Calculated properties

CeCu2Al3 (P6/mmm) by LDA => formation energy -0.4 eV per atom
Cd2Mg4Se3S3 (P1) by PBEsol => formation energy -1.1 eV per atom
TiMnRhGe (F-43m) by PBEsol => formation energy -0.6 eV per atom
Cd7HgS6Se2 (P3m1) by SevenNet-0 (machine-learned potential) => formation energy -0.6 eV per atom